Computed values

Ru2AgZn9 in P4/mmm was studied in r2SCAN meta-GGA, where its permittivity at 633 nm (ε1) equals -6.1 and its permittivity at 633 nm (ε2) equals 25.